First-principles data

Formula & Symmetry & System & Functional & Remark & Result \\
\hline
Co4NiCu & P3m1 & - & SOGGA & - & density of states within about 0.2 eV of the Fermi energy 0.996 states/eV per atom; spin polarization near the Fermi level -67.66 %; highest spin magnetic moment among all atomic sites 1.636 μ_B \\
Mo$_2$W$_2$Nb$_3$ (10$\bar{1}$1) surface & No. 166 & film 7.7 angstroms in thickness & HSE06 hybrid DFT & - & density of states within about 0.2 eV of the Fermi energy 0.700 states/eV per atom \\
InPd$_8$ (110) surface & No. 139 & film 17.6 angstroms in thickness & r2SCAN meta-GGA & - & density of states within about 0.2 eV of the Fermi energy 1.169 states/eV per atom \\
Pt$_2$Co (100) surface & No. 139 & film 4.0 angstroms in thickness & DFT (PBEsol) & - & density of states within about 0.2 eV of the Fermi energy 1.390 states/eV per atom; spin polarization near the Fermi level -53.20 %; highest spin magnetic moment among all atomic sites 2.074 μ_B \\
PtRh$_4$ & No. 87 & - & DFT-LDA & - & density of states within about 0.2 eV of the Fermi energy 1.456 states/eV per atom \\
Pd$_3$Ta & - & (10$\bar{1}$0) surface slab, film thickness ca. 14 Å, Miller–Bravais indices {10-10} in the underlying hexagonal lattice & HSEsol & - & density of states within about 0.2 eV of the Fermi energy 0.434 states/eV per atom \\
NbRh2Al & - & (110) film, about 8 Å thick & HSE06 hybrid DFT & - & density of states within about 0.2 eV of the Fermi energy 0.640 states/eV per atom \\
W2GeSi3 & P21/m & (001) surface, 7.9 Å film & r2SCAN+SOC & - & density of states within about 0.2 eV of the Fermi energy 0.437 states/eV per atom \\
SnZnY$_2$ & No. 11 & - & DFT-LDA & - & density of states within about 0.2 eV of the Fermi energy 1.052 states/eV per atom \\
Al$_5$AuPtSr & No. 44 & - & DFT (PBEsol) & - & density of states within about 0.2 eV of the Fermi energy 0.257 states/eV per atom; G$_H$ 51.52 GPa; Hill-averaged Young's modulus 129.6 GPa; VRH Poisson's ratio 0.258; longitudinal sound velocity v$_l$ (polycrystalline) 4.849 km s⁻¹; transverse elastic wave velocity in the polycrystal 2.771 km s⁻¹ \\
MgCoAs & Pnma & (010) surface, 5.9 Å film & HSE06 hybrid DFT & - & density of states within about 0.2 eV of the Fermi energy 0.651 states/eV per atom \\
AlCuPt & - & (110) surface slab, approximately 8 Å thick, with Ni on the outermost Cu sites & DFT-LDA & doubtful & density of states within about 0.2 eV of the Fermi energy 0.606 states/eV per atom \\
Mg5Sc4 & I4/mmm & - & r2SCAN meta-GGA & - & density of states within about 0.2 eV of the Fermi energy 1.078 states/eV per atom \\
Zn$_2$AuY$_3$ (11$\bar{2}$0) surface & No. 164 & film 10.0 angstroms in thickness & HSE06 hybrid DFT & - & density of states within about 0.2 eV of the Fermi energy 0.486 states/eV per atom \\
V5Al2 & C2/m & (001) surface, 19.9 Å film & r2SCAN-L & - & density of states within about 0.2 eV of the Fermi energy 1.179 states/eV per atom \\
Al$_4$V$_5$ (110) surface & No. 139 & film 12.2 angstroms in thickness & DFT (PBEsol) & - & density of states within about 0.2 eV of the Fermi energy 0.735 states/eV per atom \\